TmAu(110)/ScAlO3(100) by r²SCAN+rVV10 => smallest cross-interface atomic separation 2.12 Å, potential step due to the interface dipole 0.52 eV
Fm-3m Al(100) on P21/c La2Si2O7(100) by r²SCAN+rVV10 => smallest cross-interface atomic separation 1.79 Å, potential step due to the interface dipole 1.09 eV
HfMo2(100)/GdTaO4(001) by r²SCAN+rVV10 => smallest cross-interface atomic separation 2.08 Å, potential step due to the interface dipole -0.43 eV
Fm-3m YSb(100) on F-43m InAs(100) by r²SCAN+rVV10 => smallest cross-interface atomic separation 3.01 Å, potential step due to the interface dipole -0.38 eV
Pm-3m LaSn3(110) on Pnma YScO3(001) by r²SCAN+rVV10 => smallest cross-interface atomic separation 2.30 Å, potential step due to the interface dipole 0.35 eV
Mo5Si3(110)/MgAl2Se4(0001) by r²SCAN+rVV10 => smallest cross-interface atomic separation 2.69 Å, potential step due to the interface dipole 0.94 eV
PdP2O6(010)/ZnSe(100) by r²SCAN+rVV10 => smallest cross-interface atomic separation 1.94 Å
SrBi2Ta2O9(100)/AlP(100) by r²SCAN+rVV10 => smallest cross-interface atomic separation 1.75 Å, potential step due to the interface dipole -0.81 eV